First-principles data

| Formula | Symmetry | Case | Theory | Result |
|---|---|---|---|---|
| Ta4GaSi | P4/mcc | (102) surface | r2SCAN meta-GGA | E_surf 2.8 J/m² |
| Hf14ZrReO32 | P1 | - | r2SCAN meta-GGA | ΔHf -3.6 eV atom⁻¹ |
| PtAu2 | P-3m1 | (0001) slab | r2SCAN meta-GGA | DFT-r2SCAN adsorption energy of atomic oxygen 2.67 eV; E_ads of CO (r2SCAN) -0.43 eV; difference in adsorption energy (O minus CO) at the r2SCAN level 3.096 eV |
| Cs16Ag8LaSc7Br48 | Fm-3m | - | HSEsol | ΔHf -1.7 eV atom⁻¹ |